Calculated properties

La8GeAs3Te4 (R-3m) / r²SCAN+rVV10 / colour parameter L*: 60 / CIELAB a*: -6 / CIELAB b* (+ yellow, − blue): -5 / chroma C*: 7
C7H7IN2O (C2/c) / r²SCAN+rVV10 / unsigned quadrupole coupling constant (QCC) of I: 1769 MHz / frequency of the uppermost I NQR line: 530 MHz
CaTlRbI4 (I4mm) / r²SCAN+rVV10 / average net Bader charge per Rb atom: 0.86 e / average net Bader charge per Tl atom: 0.70 e / average net Bader charge per Ca atom: 1.49 e / average net Bader charge per I atom: -0.76 e
InCu5Ge (P4/mmm) / r2SCAN meta-GGA / electron occupation of the 3d subshell per copper atom: 9.7 / occupied Cu 3d band center relative to the Fermi level: -3.28 eV / electron occupation of the 5s subshell per indium atom: 1.3 / occupied In 5s band center relative to the Fermi level: -6.49 eV / electron occupation of the 5p subshell per indium atom: 2.9 / occupied In 5p band center relative to the Fermi level: -3.49 eV